First-principles data

PbF2 [P-3m1] was studied in DFT (r2SCAN), where its electronic permittivity by r2SCAN equals 3.44. When PbF2 (fluorite, Fm-3m) is measured, the electronic permittivity is 2.9 (approximate value).
Within DFT (r2SCAN), hexagonal Zr3NbAsTe3 [P-6m2, #187] is found to have an energy of formation of -0.93 eV/atom.